the reaction CCHCH(O)CHCC* → CCHCH(O)CCC* + H* on Ru(10-11) by optB88-vdW//rev-vdW-DF2 (remark: not checked against measurements) -> reaction energy at infinite separation of the adsorbed species 0.45 eV
Langmuir–Hinshelwood step Al(CH3)3F* + MoF4* → Al(CH3)2F* + Mo(CH3)F4* on Mo(110) by r²SCAN+rVV10//rev-vdW-DF2 (remark: this method puts whole depositions too far uphill; a pose with a barely broken bond is lower) -> reaction energy at infinite separation of the adsorbed species -0.16 eV